DFT results

* CHNH2 adsorbed on Al/Co-terminated CoAl(110): rev-vdW-DF2 (remark: this method missed its lab check; some starts fell apart, so it may be short-lived) ΔEf (vs. CH4(g), NH3(g), H2(g)) 0.87 eV
* Rh(cyclo[CH2CHCHCHCHCH])(MeCp) adsorbed on Rh(211): RPBE//rev-vdW-DF2 (remark: the same calculation in rev-vdW-DF2 missed its lab check; a bond is so stretched that an adsorbate may be little more than its pieces) formation energy referenced to solid Rh and gas-phase CH4 and H2 12.85 eV
* vacant O site in amorphous In–Ga–Zn oxide (In:Ga:Zn = 1:1:2), mean over sites, Fermi level at the conduction band minimum, against ½O2: DFT-r2SCAN (remark: a learned potential made the glass; not checked against measurements) energy of formation for charge state +2 3.35 eV
* missing O atom near the interface of amorphous HfO2 with amorphous In2O3, 2.4 Å into the amorphous In2O3 from interface 1, at a site bonded to 4 In, Fermi level at the VBM of amorphous In2O3, against O2 molecules: HISS (remark: one site in one model; not converged with the cell's size; a lower structure may be missing; not checked against measurements) formation energy for a defect charge of +2 -3.09 eV
* Al(Me-amd)Cl adsorbed on Al-terminated RuAl(100), Me-amd: N,N'-dimethylacetamidinate: rev-vdW-DF2 (remark: this method missed its lab check) reaction energy of formation from solid aluminum and the gases CH4, NH3, HCl and H2 0.86 eV
* Co(CO) on the Si-terminated (111) surface of CoSi2 precovered with 8.1 O/nm², 1.12 nm² cell: r2SCAN+rVV10//rev-vdW-DF2 (remark: the same calculation in rev-vdW-DF2 missed its lab check on clean surfaces; the surface itself rearranges; the layer rearranges into a lower form than its reference; an adsorbed state may be short-lived; the layer has a lower arrangement that the search missed; the search may have missed a lower arrangement of the layer; may include a further rebuilding of the surface) formation energy referenced to solid Co and gas-phase CH4, H2O and H2 1.07 eV, ΔE_ads relative to the clean surface (positive = weaker adsorption) 0.23 eV
* Ru(CH3C(CH2)CHC(CH2)CH2)(EtCp) adsorbed on Ru(10-15): rev-vdW-DF2 (remark: this method missed its lab check) formation energy referenced to solid Ru and gas-phase CH4 and H2 9.29 eV
* W(CO)4 adsorbed on W(110): RPBE//rev-vdW-DF2 (remark: the same calculation in rev-vdW-DF2 missed its lab check) formation energy referenced to solid W and gas-phase CH4, H2O and H2 5.95 eV
* a-InGaZnO (In:Ga:Zn = 5:1:6) with one O atom replaced by F, at an O site originally bonded to Ga at 1.90 Å, Zn at 1.97 Å, In at 2.11 Å, Zn at 2.12 Å, Fermi level at the conduction band minimum, against ½F2 and ½O2: HISS (remark: a learned potential made the glass; not checked against measurements; one site in one model) energy of formation for charge state +1 -0.97 eV
* MoO(OH)Cl2 adsorbed on Si-terminated hexagonal MoSi2(10-11): RPBE//rev-vdW-DF2 (remark: the same calculation in rev-vdW-DF2 missed its lab check; some starts fell apart, so it may be short-lived) formation energy referenced to solid Mo and gas-phase HCl, H2O and H2 -1.96 eV
* missing O atom near the interface of amorphous Al2O3 with amorphous InGaZn4O7, 3.9 Å into the amorphous Al2O3 from interface 2, at a site bonded to 4 Al, Fermi level at the VBM of amorphous InGaZn4O7, against O2 molecules: DFT-r2SCAN (remark: one site in one model; a nearby site is lower; a lower state of another sort isn't counted; a lower structure may be missing; not checked against measurements) formation energy for a defect charge of +2 0.66 eV
* CH3C(CH)OH adsorbed on Ir(111): RPBE//rev-vdW-DF2 (remark: the same calculation in rev-vdW-DF2 missed its lab check; some starts fell apart, so it may be short-lived) ΔEf (vs. CH4(g), H2O(g), H2(g)) 3.77 eV
* V_Si near the SiO2/Si(111) interface, 0.9 Å into the Si from interface 1, at a site bonded to 1 O + 3 Si, Fermi level at the VBM of Si, against Si: HISS (remark: one site in one model; probably a metastable form; not checked against measurements) formation energy for a defect charge of 0 3.88 eV
* molecular O2 at an interstitial site in a-InGaZnO4 with a reduced density of 5.53 g/cm³, at a site beside a void where it rests at charge 0 as a triplet O2 molecule, with O bonded to no metal, and O bonded to no metal, Fermi level at the conduction band minimum, against O2 gas: DD-PBE0 (remark: a learned potential made the glass; not checked against measurements, and a related check on crystals missed; without dispersion; one site in one model; includes a lasting rearrangement of the glass) energy of formation for charge state -1 -0.33 eV
* surface-bound SiH3 on silicon-terminated TaSi2(10-12): rev-vdW-DF2 (remark: this method missed its lab check) formation energy ΔEf with respect to gaseous SiH4 and H2 -0.89 eV
* O_i in a-Ga-Zn-O (Ga:Zn = 1:1), at a site where it rests at charge 0 as a peroxide ion, with O bonded to Ga at 1.88 Å, Zn at 1.99 Å, and O bonded to Zn at 1.98 Å, Zn at 1.98 Å, Fermi level at the conduction band minimum, against ½O2: HISS (remark: a learned potential made the glass; not checked against measurements, and a related check on crystals missed; a single hole may be bound too weakly; one site in one model) energy of formation for charge state -1 -0.13 eV